crystal  space group  functional  remark  energy relative to the composition-weighted average of ScZn2SbO6 and ScZn2SbS6 in their R3 forms [meV atom⁻¹]
ScZn2SbS3O3  P1  r2SCAN+rVV10  doubtful: the cell and its end members may not have kept one structure  71.88